Al2CsRbTe4 (C2/c) by r2SCAN+rVV10 -> V/N 38.2 Å³ per atom
Ba26EuGe12O3 (I4/m) by DFT-r2SCAN -> V/N 36.0 Å³ per atom
CoH2Hf (Cmcm) by DFT-r2SCAN -> V/N 9.3 Å³ per atom
AlGaK2O4 (C2) by DFT-r2SCAN -> V/N 17.9 Å³ per atom
Na2Os4Si4Th (I4/mmm) by DFT-r2SCAN -> V/N 18.5 Å³ per atom
MgSnO3 (magnesium metastannate) (R3c) by DFT-r2SCAN -> V/N 11.1 Å³ per atom
As6OS2Sn9 (Cm) by DFT-r2SCAN -> V/N 24.6 Å³ per atom
r-boron monosulfide by vdW-DF-cx -> V/N 13.6 Å³ per atom
Ba3La7Cr7Ti3O30 (P1) by r2SCAN+U -> V/N 12.1 Å³ per atom
Sr3N8 (P4/mmm) by r2SCAN+rVV10 -> V/N 16.4 Å³ per atom
Ba2Ge3Pd (P6/mmm) by DFT-r2SCAN -> V/N 27.2 Å³ per atom
Ir2TcW (Ama2) by DFT-r2SCAN -> V/N 14.5 Å³ per atom